Simulation summary

With WC, we obtain for tetragonal Fe$_{6}$HfIr [P4/mmm] (on the lattice of VFe6Ir) (remark: doubtful) a magnetocrystalline anisotropy energy (positive for an easy axis) of 0.050 meV per atom and a magneto-crystalline anisotropy energy (MAE) per volume (positive values favour an easy axis) of 0.694 MJ/m³.

With DFT-PBEsol, we obtain for rhombohedral AgCo [R$\bar{3}$m] (+1.6% biaxial strain in the (0001) plane, other dimensions held) (remark: doubtful) a magnetocrystalline anisotropy energy (positive for an easy axis) of -0.095 meV per atom.

Calculations on Mn2Zr2CSn2 [I4/mmm, no. 139] with DFT-PBEsol (remark: doubtful) yield a magnetocrystalline anisotropy energy (positive for an easy axis) of 0.058 meV per atom.

Calculations on tetragonal Co$_{4}$GaNi$_{3}$ [I4/mmm] with DFT-PBEsol (remark: doubtful) yield a magnetocrystalline anisotropy energy (positive for an easy axis) of 0.096 meV per atom and a magneto-crystalline anisotropy energy (MAE) per volume (positive values favour an easy axis) of 1.436 MJ/m³.

Calculations on tetragonal CoPt$_{5}$ [P4/mmm] with BEEF-vdW (remark: doubtful) yield a magnetocrystalline anisotropy energy (positive for an easy axis) of 0.015 meV per atom, a magneto-crystalline anisotropy energy (MAE) per volume (positive values favour an easy axis) of 0.154 MJ/m³ and an orbital magnetic moment of the most magnetic element of 0.067 Bohr magnetons.

Calculations on RhCo2Ni [Pmm2] with DFT-PBEsol (remark: doubtful: the differences between the cells may be largely numerical noise or rounding) yield a magnetocrystalline anisotropy energy (positive for an easy axis) of -0.015 meV per atom and a magneto-crystalline anisotropy energy (MAE) per volume (positive values favour an easy axis) of -0.205 MJ/m³.

Calculations on tetragonal Co$_{4}$Ir$_{2}$NiRh [P4/mmm] with rVV10 (remark: doubtful: the result may have an error that comes from the set-up or the analysis) yield a magnetocrystalline anisotropy energy (positive for an easy axis) of -0.208 meV per atom and a magneto-crystalline anisotropy energy (MAE) per volume (positive values favour an easy axis) of -2.654 MJ/m³.

Calculations on tetragonal CoMnZn$_{2}$ [I4/mmm] with DFT-PBEsol (remark: doubtful) yield a magnetocrystalline anisotropy energy (positive for an easy axis) of 0.091 meV per atom and a magneto-crystalline anisotropy energy (MAE) per volume (positive values favour an easy axis) of 1.187 MJ/m³.

With DFT (LDA), we obtain for TiCrAl6 [P4/mmm] (remark: doubtful) a magnetocrystalline anisotropy energy (positive for an easy axis) of -0.002 meV per atom, a magneto-crystalline anisotropy energy (MAE) per volume (positive values favour an easy axis) of -0.023 MJ/m³ and an orbital magnetic moment of the most magnetic element of -0.011 Bohr magnetons.

Calculations on tetragonal CoIr$_{3}$ [I4/mmm] with DFT-PBEsol (remark: doubtful) yield a magnetocrystalline anisotropy energy (positive for an easy axis) of -0.466 meV per atom and a magneto-crystalline anisotropy energy (MAE) per volume (positive values favour an easy axis) of -5.653 MJ/m³.

Calculations on tetragonal CrNi$_{3}$Pt$_{4}$ [I4/mmm] (-3.6% uniaxial strain along [001]) with DFT (LDA) (remark: doubtful) yield a magnetocrystalline anisotropy energy (positive for an easy axis) of -0.098 meV per atom, a magneto-crystalline anisotropy energy (MAE) per volume (positive values favour an easy axis) of -1.254 MJ/m³, an orbital magnetic moment of the most magnetic element of 0.052 Bohr magnetons, an energy difference ΔE with respect to the unstrained lattice of 9.796 meV per atom and a stress along the uniaxial loading direction (positive for tension) of -6.814 GPa.

Calculations on tetragonal BCFeHf [P4/nmm] with GAM (remark: not the ground state; doubtful) yield a magnetocrystalline anisotropy energy (positive for an easy axis) of 0.056 meV per atom, a magneto-crystalline anisotropy energy (MAE) per volume (positive values favour an easy axis) of 0.864 MJ/m³ and an orbital magnetic moment of the most magnetic element of 0.045 Bohr magnetons.

Calculations on orthorhombic Cu$_{4}$FeRu [Pmmm] with DFT-PBEsol (remark: doubtful) yield a magnetocrystalline anisotropy energy (positive for an easy axis) of 0.006 meV per atom and a magneto-crystalline anisotropy energy (MAE) per volume (positive values favour an easy axis) of 0.083 MJ/m³.

Calculations on FePt2Zn [P4/mmm] (+1.2% biaxial strain in the (001) plane) with DFT-PBEsol (remark: doubtful) yield a magnetocrystalline anisotropy energy (positive for an easy axis) of -0.032 meV per atom and a magneto-crystalline anisotropy energy (MAE) per volume (positive values favour an easy axis) of -0.369 MJ/m³.

With DFT (LDA), we obtain for tetragonal Au$_{2}$Cr [I4/mmm] (+2.4% uniaxial strain along [001]) (remark: doubtful) a magnetocrystalline anisotropy energy (positive for an easy axis) of -0.049 meV per atom and a magneto-crystalline anisotropy energy (MAE) per volume (positive values favour an easy axis) of -0.497 MJ/m³.

With DFT-PBEsol, we obtain for trigonal Co$_{2}$Pt$_{7}$ [P$\bar{3}$1m] (remark: doubtful) a magnetocrystalline anisotropy energy (positive for an easy axis) of -0.242 meV per atom and a magneto-crystalline anisotropy energy (MAE) per volume (positive values favour an easy axis) of -2.734 MJ/m³.